DFT results

- ScMnFeCoC (Pmmm, orthorhombic): SCAN+rVV10 (remark: doubtful: it includes the strain energy of another functional's geometry) mixing enthalpy with respect to P4/mmm ScMnCo2C and P4/mmm ScMnFe2C -14.99 meV atom⁻¹